Simulation summary

Hf0.5Zr0.5O2:Ga (Pca2₁, 6.25% cation-site substitution, 1.56% of O sites vacant for charge balance), (001) layer strained biaxially by -1%, random alloy modelled by a single Hf15Zr15Ga2O63 SQS, no domain walls, long axis as 1 and polarization direction as 3, fluorite taken as the nonpolar reference by LDA (remark: not checked against measurements) -> piezoelectric constant d33,f of a clamped film (along its normal) -2.09 pm/V
polar o-ZrO2 with 6.25% of the cations replaced by Ce, (111) layer strained biaxially by 0%, random alloy modelled by a single Zr30Ce2O64 SQS, no domain walls, long axis as 1 and polarization direction as 3, fluorite taken as the nonpolar reference by LDA (remark: not checked against measurements) -> piezoelectric constant d33,f of a clamped film (along its normal) -2.28 pm/V
polar orthorhombic (Pca21) HfO2, coherently strained (101) film, 0% biaxial, single ferroelectric domain, 1-axis long, 3-axis parallel to the fluorite-referenced polarization by PBEsol (remark: not checked against measurements) -> piezoelectric constant d33,f of a clamped film (along its normal) -3.40 pm/V
polar o-ZrO2 with 6.25% of the cations replaced by Ti, (111) layer strained biaxially by -2%, random alloy modelled by a single Zr30Ti2O64 SQS, no domain walls, long axis as 1 and polarization direction as 3, fluorite taken as the nonpolar reference by r2SCAN+rVV10 (remark: not checked against measurements) -> piezoelectric constant d33,f of a clamped film (along its normal) -3.06 pm/V
polar o-Hf0.5Zr0.5O2 with 6.25% of the cations replaced by Ti, (001) layer strained biaxially by 0%, random alloy modelled by a single Hf15Zr15Ti2O64 SQS, no domain walls, long axis as 1 and polarization direction as 3, fluorite taken as the nonpolar reference by LDA (remark: not checked against measurements) -> piezoelectric constant d33,f of a clamped film (along its normal) -4.44 pm/V
wurtzite-structure AlN with 4.17% of its cation sites occupied by B, (0001) film, -2% biaxial strain, one Al46B2N48 SQS, single-domain by LDA (remark: the same calculation in r2SCAN+rVV10 missed its lab check) -> piezoelectric constant d33,f of a clamped film (along its normal) 2.83 pm/V
Pca2₁ ZrO2 with 12.5% Ga on cation sites and 6.25% F on anion sites, cell and ions relaxed to zero stress, single Zr28Ga4O60F4 SQS cell, single-domain state, 1 along the long axis, 3 along P measured from the fluorite phase by HSE06 (remark: not checked against measurements; functionals disagree widely) -> piezoelectric constant d33,f of a clamped film (along c) 0.32 pm/V
wurtzite-structure GaN with 16.7% of its cation sites occupied by Gd, (0001) film, +3% biaxial strain, one Ga40Gd8N48 SQS, single-domain by PBEsol (remark: the same calculation in r2SCAN+rVV10 missed its lab check) -> piezoelectric constant d33,f of a clamped film (along its normal) 7.50 pm/V
ZrO2:Sr (Pca2₁, 6.25% cation-site substitution, 3.12% of O sites vacant for charge balance), (111) layer strained biaxially by 0%, random alloy modelled by a single Zr30Sr2O62 SQS, no domain walls, long axis as 1 and polarization direction as 3, fluorite taken as the nonpolar reference by r2SCAN (remark: not checked against measurements) -> piezoelectric constant d33,f of a clamped film (along its normal) -4.49 pm/V
polar orthorhombic (Pca21) HfO2 with Ce on 6.25% of the cation sites, (001) film at -1% biaxial strain, one quasi-random Hf30Ce2O64 cell, single domain, axis 1 the long one and 3 along the polarization as counted from fluorite by PBEsol (remark: not checked against measurements) -> piezoelectric constant d33,f of a clamped film (along its normal) -2.85 pm/V
ZrO2:Ga (Pca2₁, 6.25% cation-site substitution, 1.56% of O sites vacant for charge balance), (001) layer strained biaxially by +1%, random alloy modelled by a single Zr30Ga2O63 SQS, no domain walls, long axis as 1 and polarization direction as 3, fluorite taken as the nonpolar reference by r2SCAN+rVV10 (remark: not checked against measurements) -> piezoelectric constant d33,f of a clamped film (along its normal) -4.33 pm/V
polar orthorhombic (Pca21) Hf0.5Zr0.5O2 with Er on 6.25% of the cation sites and compensating vacancies on 1.56% of the O sites, (111) film at +2% biaxial strain, one quasi-random Hf15Zr15Er2O63 cell, single domain, axis 1 the long one and 3 along the polarization as counted from fluorite by LDA (remark: not checked against measurements) -> piezoelectric constant d33,f of a clamped film (along its normal) 1.17 pm/V
wurtzite AlN with Mg on 16.7% of the cation sites and Si on 16.7% of the cation sites, (0001) film at -2% biaxial strain, one quasi-random Al32Mg8Si8N48 cell, single domain by r2SCAN (remark: the same calculation in r2SCAN+rVV10 missed its lab check) -> piezoelectric constant d33,f of a clamped film (along its normal) 2.61 pm/V
polar orthorhombic (Pca21) HfO2 with Sc on 12.5% of the cation sites and compensating vacancies on 3.12% of the O sites, (001) film at +2% biaxial strain, one quasi-random Hf28Sc4O62 cell, single domain, axis 1 the long one and 3 along the polarization as counted from fluorite by PBEsol (remark: not checked against measurements) -> piezoelectric constant d33,f of a clamped film (along its normal) -4.01 pm/V
Y-doped wurtzite ZnO with Y on 8.33% of cation sites and charge-compensating vacancies on 4.17% of cation sites, fully relaxed, single Zn42Y4O48 SQS, single domain by HSE06 (remark: the same calculation in r2SCAN+rVV10 missed its lab check; functionals disagree widely) -> piezoelectric constant d33,f of a clamped film (along c) 0.40 pm/V
HfO2:Ca (Pca2₁, 3.12% cation-site substitution, 1.56% of O sites vacant for charge balance), (001) layer strained biaxially by +2%, random alloy modelled by a single Hf31CaO63 SQS, no domain walls, long axis as 1 and polarization direction as 3, fluorite taken as the nonpolar reference by r2SCAN+rVV10 (remark: not checked against measurements) -> piezoelectric constant d33,f of a clamped film (along its normal) -5.47 pm/V